crystal & system & functional & remark & A_iso(¹¹⁵In) [MHz] & smallest-magnitude principal value of the ¹¹⁵In hyperfine tensor [MHz] & ¹¹⁵In hyperfine coupling tensor principal component (intermediate in magnitude) [MHz] & largest-magnitude eigenvalue of the In-115 hyperfine matrix [MHz] \\
\hline
amorphous InGaZnO4 (cooled at 270 K/ps) & In atom (neighbours O at 2.04, 2.11, 2.15, 2.16 and 2.21 Å; nearest metal In at 3.13 Å; 2.56 Å from the defect) at an O vacancy (charge +1; the missing O was bonded to 2 In and 1 Ga; nearest metals Ga at 2.0 Å, In at 2.3 Å, In at 2.6 Å, Zn at 2.8 Å and In at 3.1 Å) & HSE06 on r2SCAN geometries & not checked against measurements; a learned potential made the glass; this method's Ga and In couplings were 30 to 70% too small in two measured radicals; the isotropic part lacks core polarization; this form is never the stable one in HSE06 & 141 & 135 & 136 & 153 \\